Calculated properties

compound  symmetry  system  functional  remark  result
B3 aluminum phosphide  -  Sr-on-Al substitution  HSE06  not checked against measurements  ZPL position for electron capture by a center of charge 0 1.32 eV; relaxation energy for electron capture in charge state 0 0.42 eV; average phonon energy for electron capture in charge state 0 34 meV; classical CC-diagram barrier to nonradiative electron trapping by a defect of charge 0 0.48 eV; luminescence band maximum for radiative capture of an electron by the defect with charge 0 0.89 eV; free-to-bound emission linewidth at 300 K (electron capture in charge state 0) 0.37 eV
anatase titanium dioxide  I41/amd, tetragonal  Mo-on-Ti substitution  DD-RSH-CAM  -  zero-phonon line (ZPL) for hole capture at q = +1 3.09 eV; dFC (hole capture, initial charge state +1) 1.06 eV; mean phonon energy of the q → q + 1 hole-capture transition with q = +1 87 meV; lower limit on the Huang–Rhys factor for hole capture by a center of charge +1 12.1; classical barrier height Eb for nonradiative h⁺ capture at q = +1 0.98 eV; PL band maximum ħω_max for radiative capture of a VBM hole in charge state +1 2.03 eV